compound & theory & remark & static dielectric constant \\
\hline
a-GeSiTe (atomic ratio Ge:Si:Te = 24:36:40) & r2SCAN & a learned potential made the glass & 16.725 \\
a-Ga–Sn–O (30.8 at.% Ga, 7.7 at.% Sn and 61.5 at.% O) & r2SCAN & a learned potential made the glass & 12.537 \\
a-Ti–Nb–O (26.2 at.% Ti, 6.1 at.% Nb and 67.7 at.% O) & r2SCAN & a learned potential made the glass & 29.018 \\
a-Si–Al–Zr–O–N (22.8 at.% Si, 12.4 at.% Al, 3.5 at.% Zr, 41.7 at.% O and 19.6 at.% N) & r2SCAN & a learned potential made the glass & 7.965 \\